Calculated properties

Ti3Mn2 in No. 123 by r²SCAN (remark: doubtful: the cells may be in different spin or electronic states, so their differences needn't come from the stated change) => mean density of states in a window of roughly ±0.4 eV centred on EF 1.061 states/eV per atom, degree of spin polarisation around EF -47.26 %
Sr6GeN2 in No. 12 by GGA-PBEsol (remark: without LO-TO splitting) => highest Γ-point phonon frequency 349 1/cm
LaRu2Ga2B in P4/mmm, Sn substituting for Ga, 1 in 8 by optB88-vdW => mean density of states in a window of roughly ±0.4 eV centred on EF 0.361 states/eV per atom
chalcopyrite silver gallium sulfide, Lu at the Ag position, 1 in 10 by WC (remark: doubtful: it includes the strain energy of another functional's geometry) => substitution energy E_sub -0.79 eV
Ti5Pt4Pd in No. 123 by vdW-DF2 => mean density of states in a window of roughly ±0.2 eV centred on EF 1.100 states/eV per atom
V4AuC2S in No. 187, neutral S-site vacancy, 32-atom cell by HSE => mean density of states in a window of roughly ±0.4 eV centred on EF 0.470 states/eV per atom
MgZnAgF5 in No. 36 by GGA-PBEsol (remark: doubtful) => hole eff. mass (directional harmonic avg.) 4.187 mₑ
BaAg2SiSTe3 in No. 1, neutral Ag-site vacancy (site 2 of 2), 32-atom cell, from the pure elements by PET-MAD-S 1.6 (machine-learned potential) => E_form 0.09 eV
copper peroxide in No. 166, 2D sheet, 1 layer by MACE-MPA-0 (machine-learned potential) (remark: doubtful: it includes the strain energy of another functional's geometry) => ΔEf -0.24 eV atom⁻¹
Cu2MnSiS4 in Pmn21, Sb substituting for S (site 2 of 3), 1 in 16 by r²SCAN => net magnetic moment of the simulation cell (spin only) 19 μ_B, largest on-site spin moment 4.336 μ_B
ZrTi2Re8Al in P3m1 by MACE-MPA-0 (machine-learned potential) => K0 279 GPa
PdAu12Ag3 in P4/mmm, neutral Ag vacancy (site 1 of 2), 32-atom cell by r2SCAN+SOC => mean density of states in a window of roughly ±0.4 eV centred on EF 0.313 states/eV per atom
Hf3Zr3Ti2N8 in No. 8, neutral N-site vacancy (next to 2 Hf, 2 Ti and 2 Zr), 48-atom cell, from the pure elements by WC (remark: doubtful: it includes the strain energy of another functional's geometry) => E_form 3.85 eV
NiIn5 in I4/mcm, Pb substituting for In (10-fold site), 1 in 20 by r²SCAN (remark: doubtful) => mean density of states in a window of roughly ±0.4 eV centred on EF 0.312 states/eV per atom
potassium polonide(1 1 1) surface in No. 225, 19.1 Å film by GGA-PBEsol => valence band maximum below the vacuum level 3.55 eV
Nb3MoN4 in P-6m2, neutral Nb vacancy (site 1 of 2), 32-atom cell, from the pure elements by r²SCAN => E_form 2.35 eV
Sc2SiS, thin film exposing the (11-20) face, about 7 Å thick ({110} on the underlying cubic axes), with Y for the outermost Sc by GGA-PBEsol => mean nearest-neighbor separation 2.610 Å, distance between the outermost atomic planes 6.150 Å, distance from a substituted site to the nearest host atom in the film 2.575 Å
ordered Mg0.75Zn0.25Ga in No. 2, neutral antisite Mg on the Ga sublattice, 32-atom cell by HSE => mean density of states in a window of roughly ±0.4 eV centred on EF 0.298 states/eV per atom
chalcopyrite silver indium sulfide, vanadium at the In position, 1 in 10 by PET-OMat-S (machine-learned potential) => substitution energy E_sub 0.01 eV
HfCoPtIn in R3m, neutral Co vacancy, 32-atom cell by r²SCAN => mean density of states in a window of roughly ±0.4 eV centred on EF 0.275 states/eV per atom, degree of spin polarisation around EF 14.64 %, net magnetic moment of the simulation cell (spin only) 1.149 μ_B, largest on-site spin moment 1.701 μ_B
germanium dioxide in No. 40, Se at the O position (site 2 of 3), 1 in 24 by HSE => substitution energy E_sub 2.56 eV
Sn2Ge7C3 in Cm, neutral Ge vacancy (site 2 of 7), 48-atom cell by HSE => mean density of states in a window of roughly ±0.4 eV centred on EF 0.131 states/eV per atom
cubic trivanadium silicide by optB88-vdW => mean density of states in a window of roughly ±0.4 eV centred on EF 1.289 states/eV per atom
HfZrTiPdNi3As4 in P1, Si substituting for As (5-fold site), 1 in 12 by GGA-PBEsol => substitution energy E_sub 0.42 eV